{"compound": "cyclo[CCCH2CH2CCCH2CH]* + O* → cyclo[CCCH2CHCCCHCH2]* + OH* on Ir(211)", "method": "harmonic transition-state theory on RPBE//rev-vdW-DF2", "log10 of the forward rate constant in s⁻¹ at 200 °C, per site at unit coverages": -4.6, "log10 of the forward rate constant in s⁻¹ at 300 °C, per site at unit coverages": -1.5, "log10 of the forward rate constant in s⁻¹ at 400 °C, per site at unit coverages": 0.6, "log10 kb (s⁻¹ per site, unit coverages) at 300 °C": -0.1}